First-principles data

| compound | space group | system | lab value | functional | remark | VBM depth below vacuum [eV] |
|---|---|---|---|---|---|---|
| Mo2S2SeTe | - | As atom occupying a S lattice site (As(S)) (site 2 of 2) in a sheet, with 12.5% arsenic | - | HSE06 hybrid DFT | doubtful | 5.43 |
| NaRhS2 | P-3m1 | (10-10) facet, thickness t = 9.3 Å | - | r2SCAN meta-GGA | - | 4.95 |
| GdZnPO | R-3m | (11-20) facet, thickness t = 3.9 Å | - | HSE06 hybrid DFT | - | 5.02 |
| NaGaAs | C2/m | (0 0 1) facet, thickness t = 14.2 Å | - | vdW-DF-C09 | - | 2.70 |
| HfPtSe2Te2 | Cm | sheet, 3 layers | - | r2SCAN+D3(BJ) | doubtful | 5.04 |
| LiC2HO2 | P-1 | (0 1 0) facet, thickness t = 14.1 Å | - | vdW-DF-C09 | - | 6.21 |
| LiCaAs | Pnma | (001) surface, 3.9 Å film | - | r2SCAN meta-GGA | - | 2.77 |
| K2NiCl4 | I4/mmm | (0 0 1) facet, thickness t = 15.0 Å | - | HSE06 hybrid DFT | - | 6.42 |
| BaRuPtO6 | P312 | (11-20) facet, thickness t = 5.3 Å | - | optB88-vdW | - | 5.79 |
| Ga3B2P3Sb2 | R3m | (11-20) facet, thickness t = 3.8 Å | - | vdW-DF2 | - | 5.42 |
| NaCd4P3 | R-3m | (11-20) surface, 8.6 Å film | - | DFT (PBEsol) | - | 4.56 |
| Cd3ZnSe3Te | Cm | (0 1 0) facet, thickness t = 8.6 Å | - | DFT (PBEsol) | - | 5.66 |
| ZrTiSnS6 | - | neutral Sn vacancy in a sheet, 36-atom cell | - | r2SCAN meta-GGA | - | 6.65 |
| YTlGeBr6 | P312 | (11-20) facet, thickness t = 10.8 Å | - | HSE06 hybrid DFT | - | 7.01 |
| tetragonal TlS | I4/mcm | (101) surface, 7.7 Å film | - | SCAN | - | 5.26 |
| SbAsO3 | - | neutral Sb vacancy (V(Sb)) in a sheet, 30-atom supercell | - | DFT (PBEsol) | doubtful | 6.44 |
| In2Al2NP3 | P3m1 | (11-20) facet, thickness t = 9.6 Å | - | HSE06 hybrid DFT | - | 5.67 |
| NiSeO3 | Pnma | (1 0 0) facet, thickness t = 8.8 Å | - | r2SCAN meta-GGA | not the ground state | 7.05 |
| Rb2VSe5 | C2 | (001) surface, 14.8 Å film | - | HSE06 hybrid DFT | not the ground state | 4.51 |
| GaAlSe3 | C2/m | isolated sheet, 2-layer stack | - | r2SCAN+D4 | - | 6.26 |
| MgZnSe2 | Pmn21 | (1 0 0) facet, thickness t = 8.2 Å | - | HSE06 hybrid DFT | - | 6.63 |
| monoclinic ScOF | - | (0 1 0) facet, thickness t = 7.7 Å | - | DFT (PBEsol) | - | 3.85 |
| Mg2CuInS4 | I-42m | (1 0 0) facet, thickness t = 8.4 Å | - | HSE06 hybrid DFT | - | 5.80 |
| CsSnSbBr6 | P312 | (11-20) surface, 11.2 Å film | - | N12-SX | - | 6.69 |
| TlTaF6 | Fm-3m | (0 0 1) facet, thickness t = 9.4 Å | - | r2SCAN meta-GGA | - | 8.65 |
| CsSnFBr2 | P21/m | (010) surface, 8.7 Å film | - | vdW-DF3-opt1 | doubtful: the cells may differ in a second way, such as a distortion that only some of them made, so their differences needn't come from the stated change | 5.81 |
| InGa2P2Sb | Cm | (010) surface, 8.2 Å film | - | PBEsol+D3 | - | 5.11 |
| MnTeMoO6 | - | neutral Mo vacancy (V(Mo)) in a sheet, 36-atom supercell | - | HISS | doubtful | 7.85 |
| wurtzite AlAs | P63mc | (11-20) surface, 18.0 Å film | AlAs (F-43m): ionisation energy = 6 eV | HSE06@PBE | - | 5.68 |
| Ga2SeS | P2/m | isolated sheet, 1 monolayer | - | DFT-LDA | - | 6.14 |
| CuP2BiSe6 | R-3 | isolated sheet, 2-layer stack | - | HSE06+D3 | - | 5.97 |
| SbBO3 | - | Ti atom occupying a Sb lattice site (Ti(Sb)) in a sheet, 1/6 substitution | - | r2SCAN+D3(BJ) | doubtful | 4.12 |